Computed values

* Be1 Mg1 O2 (Cm): DFT (r2SCAN) (remark: doubtful: it includes the strain energy of another functional's geometry) energy of mixing from BeO and MgO in the P63mc structure 151.0 meV/atom